PBEsol predicts that InWTi2 (P4/mmm) (+3% uniaxial strain along [110]) (remark: without LO-TO splitting) has a maximum zone-center phonon frequency (no LO-TO splitting) of 290 cm-1.
As measured, Ga2O3 (C2/m) has a highest zone-centre phonon of 763 cm⁻¹ (β, 298 K, Ag(10), highest Raman-active mode). PET-OMAD-S (machine-learned potential) gives monoclinic gallium sesquioxide (remark: without LO-TO splitting) a maximum zone-center phonon frequency (no LO-TO splitting) of 726 cm-1.
r²SCAN predicts that Cu4LaBa (P6/mmm) (remark: without LO-TO splitting) has a maximum zone-center phonon frequency (no LO-TO splitting) of 160 cm-1.
PET-OMat-S (machine-learned potential) gives K2AgIrCl6 (P-3m1) (remark: without LO-TO splitting) a maximum zone-center phonon frequency (no LO-TO splitting) of 306 cm-1.